Calculated properties

r2SCAN gives the (110) facet of ordered Hf0.5Zr1.5Au (P4mm) (4.6-Å-thick slab) a ⟨dNN⟩ of 2.815 Å, a geometric slab thickness excluding atomic radii of 2.732 Å and a separation of the closest pair of atoms of 2.768 Å.

HSE06+D3 gives a sheet of Zr3S3Se2Te (Cm) (1 layer) a ⟨dNN⟩ of 2.611 Å, a z_max − z_min of the atomic positions of 3.550 Å, an a-axis length of 3.756 Å and a b lattice parameter of 19.47 Å.

r2SCAN gives the (101) facet of Zr3Fe2Cu (P4/mmm) (8.9-Å-thick slab) a ⟨dNN⟩ of 2.593 Å, a geometric slab thickness excluding atomic radii of 7.441 Å and a separation of the closest pair of atoms of 2.479 Å.

HSE06 predicts that the (010) surface of ZrO2 (C2/m) (16.3 Å film) has a ⟨dNN⟩ of 2.026 Å, a geometric slab thickness excluding atomic radii of 14.97 Å and a separation of the closest pair of atoms of 1.935 Å.

r2SCAN predicts that the (010) facet of TiCo2NiSi2 (P21/m) (7.3-Å-thick slab) has a ⟨dNN⟩ of 2.275 Å, a geometric slab thickness excluding atomic radii of 5.825 Å and a separation of the closest pair of atoms of 2.211 Å.

HSE06 predicts that the (100) facet of GaAl2As3 (Pmn21) (10.0-Å-thick slab) has a ⟨dNN⟩ of 2.440 Å, a geometric slab thickness excluding atomic radii of 8.488 Å and a separation of the closest pair of atoms of 2.418 Å.

r2SCAN predicts that the (110) facet of CsKAgSb (Ama2) (5.1-Å-thick slab) has a ⟨dNN⟩ of 3.101 Å, a geometric slab thickness excluding atomic radii of 4.309 Å and a separation of the closest pair of atoms of 2.596 Å.

r2SCAN gives the (11-20) facet of Ba2Au2SnAs (P-6m2) (4.6-Å-thick slab) a ⟨dNN⟩ of 2.792 Å, a geometric slab thickness excluding atomic radii of 3.310 Å and a separation of the closest pair of atoms of 2.489 Å.

r2SCAN gives the (110) facet of Zr2Ti2CrN5 (I4mm) (4.4-Å-thick slab) (remark: not the ground state) a ⟨dNN⟩ of 2.091 Å, a geometric slab thickness excluding atomic radii of 2.316 Å and a separation of the closest pair of atoms of 1.971 Å.

r2SCAN gives the (001) facet of LaAu6 (C2/c) (8.9-Å-thick slab) a ⟨dNN⟩ of 2.797 Å, a geometric slab thickness excluding atomic radii of 7.218 Å and a separation of the closest pair of atoms of 2.668 Å.

HSE06 gives the (110) surface of Fr2ScAgCl6 (Fm-3m) (7.3 Å film) a ⟨dNN⟩ of 2.728 Å, a geometric slab thickness excluding atomic radii of 7.117 Å and a separation of the closest pair of atoms of 2.370 Å.

r2SCAN gives the (0001) facet of TaNi3 (R-3m) (6.4-Å-thick slab) a ⟨dNN⟩ of 2.529 Å, a geometric slab thickness excluding atomic radii of 4.221 Å and a separation of the closest pair of atoms of 2.525 Å.

PBEsol predicts that the (11-20) facet of CoPdNi5 (R3m) (5.0-Å-thick slab) has a ⟨dNN⟩ of 2.377 Å, a geometric slab thickness excluding atomic radii of 4.235 Å and a separation of the closest pair of atoms of 2.318 Å.

PBEsol gives a (001) surface slab of InSn2 (about 7 Å thick, with silicon in place of the outermost tin) a ⟨dNN⟩ of 2.861 Å, a z_max − z_min of the atomic positions of 3.370 Å and a separation between a replacement atom and the closest atom in the rest of the thin film of 2.861 Å.

r2SCAN predicts that the (100) facet of Ti3SnC (P4/mbm) (5.9-Å-thick slab) has a ⟨dNN⟩ of 2.172 Å, a geometric slab thickness excluding atomic radii of 5.250 Å and a separation of the closest pair of atoms of 1.919 Å.

r2SCAN predicts that the (100) facet of Y2ScAu (Imm2) (7.1-Å-thick slab) has a ⟨dNN⟩ of 2.831 Å, a geometric slab thickness excluding atomic radii of 5.367 Å and a separation of the closest pair of atoms of 2.640 Å.

PBEsol gives the (11-20) surface of NiF3 (R-3) (4.8 Å film) a ⟨dNN⟩ of 1.774 Å, a geometric slab thickness excluding atomic radii of 4.437 Å and a separation of the closest pair of atoms of 1.716 Å.

r2SCAN predicts that the (100) facet of Y2IrSi2 (P4/mbm) (6.4-Å-thick slab) has a ⟨dNN⟩ of 2.644 Å, a geometric slab thickness excluding atomic radii of 5.302 Å and a separation of the closest pair of atoms of 2.439 Å.

r2SCAN predicts that the (100) facet of Ti4Fe (I4/m) (3.5-Å-thick slab) has a ⟨dNN⟩ of 2.440 Å, a geometric slab thickness excluding atomic radii of 2.299 Å and a separation of the closest pair of atoms of 2.390 Å.

HSE06 gives the (10-10) facet of InAl2P2As (P63mc) (10.4-Å-thick slab) a ⟨dNN⟩ of 2.408 Å, a geometric slab thickness excluding atomic radii of 9.217 Å and a separation of the closest pair of atoms of 2.247 Å.

r2SCAN gives the (110) facet of ordered PdIn0.5Ga0.5 (P4/mmm) (6.5-Å-thick slab) a ⟨dNN⟩ of 2.650 Å, a geometric slab thickness excluding atomic radii of 4.737 Å and a separation of the closest pair of atoms of 2.526 Å.

r2SCAN predicts that the (010) facet of La2IrPd (Amm2) (5.9-Å-thick slab) has a ⟨dNN⟩ of 2.780 Å, a geometric slab thickness excluding atomic radii of 4.168 Å and a separation of the closest pair of atoms of 2.470 Å.

PBEsol gives the (11-20) facet of CuO2Br (R-3m) (9.4-Å-thick slab) a ⟨dNN⟩ of 1.942 Å, a geometric slab thickness excluding atomic radii of 7.970 Å and a separation of the closest pair of atoms of 1.857 Å.

PBEsol gives the (100) facet of Pu2Ni2Sn (P4/mbm) (7.0-Å-thick slab) (remark: not the ground state) a ⟨dNN⟩ of 2.579 Å, a geometric slab thickness excluding atomic radii of 5.732 Å and a separation of the closest pair of atoms of 2.395 Å.

r2SCAN gives the (010) surface of La5Sn2Ge (Pbam) (19.0 Å film) a ⟨dNN⟩ of 3.127 Å, a geometric slab thickness excluding atomic radii of 17.99 Å and a separation of the closest pair of atoms of 2.989 Å.

r2SCAN gives the (100) surface of Pd4Au3Sn2 (C2/m) (8.4 Å film) a ⟨dNN⟩ of 2.729 Å, a geometric slab thickness excluding atomic radii of 6.842 Å and a separation of the closest pair of atoms of 2.645 Å.

HSE06 predicts that the (100) facet of MgZn2S3 (Cmc21) (11.6-Å-thick slab) has a ⟨dNN⟩ of 2.319 Å, a geometric slab thickness excluding atomic radii of 10.05 Å and a separation of the closest pair of atoms of 2.247 Å.

HSE06 predicts that the (100) facet of BeZn3Te4 (I-42m) (11.9-Å-thick slab) has a ⟨dNN⟩ of 2.488 Å, a geometric slab thickness excluding atomic radii of 12.57 Å and a separation of the closest pair of atoms of 2.373 Å.

PBEsol predicts that a (100) surface slab of CaZn2AlSi (approximately 12 Å in thickness, {100}-oriented in the parent tetragonal frame, strontium in place of the outermost calcium) has a ⟨dNN⟩ of 2.595 Å, a z_max − z_min of the atomic positions of 10.48 Å and a separation between a replacement atom and the closest atom in the rest of the thin film of 3.185 Å.

r2SCAN gives the (110) facet of Hf5NbRh4 (P4/mmm) (7.0-Å-thick slab) a ⟨dNN⟩ of 2.745 Å, a geometric slab thickness excluding atomic radii of 4.720 Å and a separation of the closest pair of atoms of 2.643 Å.

HSE06 gives the (001) facet of cadmium selenide (CdSe) (P42/mnm) (8.6-Å-thick slab) a ⟨dNN⟩ of 2.571 Å, a geometric slab thickness excluding atomic radii of 6.913 Å and a separation of the closest pair of atoms of 2.557 Å.

r2SCAN gives the (10-10) facet of BaSr2Ag6 (P6/mmm) (7.1-Å-thick slab) a ⟨dNN⟩ of 2.963 Å, a geometric slab thickness excluding atomic radii of 4.819 Å and a separation of the closest pair of atoms of 2.736 Å.